{"compound": "MgCd2ZnSe4", "space_group": "Cm", "method": "TPSS", "average electron effective mass [m0]": 0.12}
{"compound": "PbCaHf2O6", "space_group": "P4/mmm", "method": "DFT-r2SCAN", "average electron effective mass [m0]": 0.63}
{"compound": "Pb3ZnSeTe3", "space_group": "R3m", "method": "DFT-PBE", "average electron effective mass [m0]": 0.53}
{"compound": "8H-ZnS", "space_group": "P63mc", "method": "DFT-PBE", "average electron effective mass [m0]": 0.18, "observed": "ZnS (phase not stated): electron mass = 0.28 m_e (at Γ)"}
{"compound": "YLuTa2O8", "space_group": "P2", "method": "DFT-PBEsol", "average electron effective mass [m0]": 1.75}
{"compound": "alpha-quartz silica", "system": "+0.5% (0001) biaxial strain", "method": "LAK", "average electron effective mass [m0]": 0.49, "observed": "SiO2 (amorphous): electron mass = 0.5 m_e (film, tunnelling effective mass, thermally grown thin oxide, Fowler-Nordheim tunnelling)"}
{"compound": "CsLaMoO5", "space_group": "P4/nmm", "method": "DFT-PBEsol", "remark": "doubtful", "average electron effective mass [m0]": 9.11}
{"compound": "KMgAs", "space_group": "P4/nmm", "system": "in the unit cell of KMgSb", "method": "DFT-PBEsol", "average electron effective mass [m0]": 0.11}
{"compound": "CsHSO4", "space_group": "P21/c", "system": "-2.4% uniaxial strain along [100]", "method": "DFT-PBEsol", "average electron effective mass [m0]": 0.49}
{"compound": "Ba2ZrPbO6", "space_group": "P4/mmm", "system": "-1.2% biaxial strain in the (001) plane", "method": "rSCAN", "average electron effective mass [m0]": 0.23}
{"compound": "YScInN3", "space_group": "Cm", "method": "DFT-r2SCAN", "average electron effective mass [m0]": 0.39}
{"compound": "Hf2SnGeO8", "space_group": "Cmm2", "method": "rSCAN", "average electron effective mass [m0]": 0.48}